Calculations on trigonal Nb3Si2Sn2Ti (P3m1) with HSE06 yield a density of states N(E) averaged over approximately E_F ± 0.4 eV of 0.406 states/eV per atom.

Calculations on triclinic Al2Cu2Se6Zn (P1) with PBEsol yield a density of states N(E) averaged over approximately E_F ± 0.4 eV of 0.450 states/eV per atom.

Calculations on monoclinic AgB2Ba2Se6 (C2/m) with vdW-DF2 yield a density of states N(E) averaged over approximately E_F ± 0.4 eV of 0.228 states/eV per atom.

With GFN1-xTB (tight binding), we obtain for trigonal Pt3Se7TeZr (P3m1) (uniaxially strained by -3% along [11-20]) a density of states N(E) averaged over approximately E_F ± 0.4 eV of 0.484 states/eV per atom.

Calculations on tetragonal Cr2Pd9Ti (P4/mmm) with LDA yield a density of states N(E) averaged over approximately E_F ± 0.4 eV of 1.020 states/eV per atom, an electron spin polarization in an energy window around E_F of 44.81 % and a largest atomic spin magnetic moment of 2.903 μB.

With AM05, we obtain for orthorhombic ordered VPdGe0.5Si0.5 (Pmc2_1) a density of states N(E) averaged over approximately E_F ± 0.4 eV of 0.898 states/eV per atom, an electron spin polarization in an energy window around E_F of 31.62 % and a largest atomic spin magnetic moment of 0.862 μB.

Calculations on tetragonal AuLiMn (I4mm) (↑↑ spin arrangement) with N12 yield a density of states N(E) averaged over approximately E_F ± 0.4 eV of 0.554 states/eV per atom, an electron spin polarization in an energy window around E_F of -49.39 % and a largest atomic spin magnetic moment of 3.708 μB.

With r²SCAN, we obtain for triclinic Co2FeNiPd (P-1) (P-1 configuration, 80% heteroatomic pairs) a density of states N(E) averaged over approximately E_F ± 0.4 eV of 0.836 states/eV per atom, an electron spin polarization in an energy window around E_F of -70.23 % and a largest atomic spin magnetic moment of 2.909 μB.